First-principles data

Within ωB97M-V/SMD//B3LYP-D4 with no outer waters, aqueous [Bi(H3SiO4)(H2O)7]²⁺ (dodecahedral, singlet, ligand bound by 1 O, protonated at O ×3; ligand, in any protonation state: silicate) is found to have an intrinsic atomic orbital charge on Bi of 1.81 e, an intrinsic atomic orbital charge on the H3SiO4 ligand of -0.55 e, a mean intrinsic atomic orbital charge per water ligand of 0.11 e and an intrinsic atomic orbital charge on the most positive H of 0.431 e. The reaction H* + H* → H2(g) (recombinative desorption) at two neighbouring top atoms (Si-H and Si-H) on H-covered Si(111) (1.15 nm² cell) was studied in RPBE//r²SCAN+rVV10 (remark: not checked against measurements), where its reaction energy (to the separated products) equals 2.11 eV, its reaction energy (to the adsorbed products, before desorption) equals 2.16 eV and its desorption energy of the gaseous product equals -0.04 eV. An In atom (neighbours O at 2.13, 2.17, 2.18, 2.18, 2.28 and 2.47 Å; nearest metal In at 3.09 Å; 4.49 Å from the defect) at an O vacancy (charge +1; the missing O was bonded to 2 In, 1 Ga and 1 Zn; nearest metals Ga at 1.8 Å, Zn at 1.9 Å, In at 2.7 Å, In at 2.7 Å and Zn at 3.3 Å) in a-In–Ga–Zn–O with cation ratio In:Ga:Zn = 2:1:2 was studied in LAK on r²SCAN geometries (remark: not checked against measurements; a learned potential made the glass; the isotropic part lacks core polarization; this form is never the stable one in HSE06), where its isotropic ¹¹⁵In hyperfine coupling equals 55.5 MHz, its principal ¹¹⁵In hyperfine value (smallest in size) equals 54.0 MHz, its principal ¹¹⁵In hyperfine value (middle in size) equals 54.1 MHz and its principal ¹¹⁵In hyperfine value (largest in size) equals 58.5 MHz. Within rev-vdW-DF2 on r²SCAN+rVV10 geometries, the reaction Si-C + H2 → Si-H + H-C of one molecule with one Si-C bond in Si36N22C28H54 model of a-SiCN:H at 39 at% H (one representative 1.85 Å bond forming angles of 106°, 110° and 116° at C, with 1 H, 1 N and 2 C substituents on the attacked Si and 1 H and 3 Si on the leaving C) (remark: the same calculation in r2SCAN+rVV10 missed its lab check on reaction energies; the glass is a bond-switching model) is found to have a reaction energy (from the free gas and the empty glass, negative if favourable) of 1.54 eV. Within PBEsol (partly with r²SCAN force constants) + T-matrix and Boltzmann transport, a germanium-on-beryllium substitution (Ge_Be) in wurtzite BeO (space group P63mc) (+2 charge state, 1 × 10²⁰ defects per cm³, excluding scattering by free carriers, isotropic average) (remark: the same calculation in r2SCAN missed its lab check on dopants that give free carriers; the defect's scattering is probably a little low) is found to have a reduction of the lattice thermal conductivity at 300 K of 57 % and an added thermal resistivity at 300 K of 3.6 m K/kW. One Ne atom in a-BN (sp²) was studied in transition-state theory on PBE0-D3(BJ) on r²SCAN+rVV10 geometries (remark: not checked against measurements; the glass is a bond-switching model; uncertain by an order of magnitude or more; a real film may be far more permeable), where its log10 of the permeability in mol/(m s Pa) (dilute gas, 25 °C, median over 5 cells) equals -43.5, its log10 of the permeability in mol/(m s Pa) (dilute gas, 200 °C, median over 5 cells) equals -32.6 and its log10 of the permeability in mol/(m s Pa) (dilute gas, 400 °C, median over 5 cells) equals -27.0. Within transition-state theory on r²SCAN+rVV10, the reaction Ru(tmm)(CO)3 → Ru(CO)3* + tmm* (Ru(tmm)(CO)3 = tricarbonyl(trimethylenemethane)ruthenium) at a full inhibitor layer of aniline (bound by aniline → C6H6N* + H*; 4.5 per nm²) on clean TiSi2(001) with the C54 structure (in-plane cell area 1.57 nm², pressure of the gas 10 Pa) (remark: not checked against measurements; from a constrained structure, not a true saddle; the inhibitors move aside, over an unknown barrier; the slab has a lower form; with estimated vibrations) is found to have a Arrhenius activation energy of the reaction from the adsorbed state (250 °C) of 3.85 eV, a log10 of the prefactor of the reaction from the adsorbed state in s⁻¹ (250 °C) of 11.4, a log10 of the rate constant of the reaction from the adsorbed state in s⁻¹ (250 °C) of -25.6 and a log10 of the reaction probability per collision (250 °C) of -40.2. Within ωB97M-V/C-PCM//B3LYP-D4, the aqueous cleavage of the Ga-N bond of Ga(OH)2(H2O)-NHGa(OH)2(H2O) (a cluster model of GaN) by NH2OH (by its O) (3 additional explicit water molecules, 1 M etchant, pathway in which the metal first binds the incoming group) (remark: this method missed its lab check; the metal has fewer neighbors than in many solids, so may react far more easily than its film; the metal may hold too few waters; ωB97M-V's barriers on metals are below measured ones; forms with a further bridge, which can be much lower, were left out) is found to have a Gibbs energy barrier at 25 °C (largest rise from the reactants or any minimum reached first) of 61.0 kJ/mol and a log10 of the Eyring rate per bond in s⁻¹ (25 °C, 1 mol/L of etchant) of 2.1.